DFT results

Ni5GeAs (P4/mmm, No. 123), neutral germanium vacancy (V(Ge)), 28-atom simulation cell by HSEsol (remark: doubtful: the average over energy may be far from the value at the Fermi level itself, and can even change the other way) => N(E) within ~0.4 eV of E_F 0.221 states/eV per atom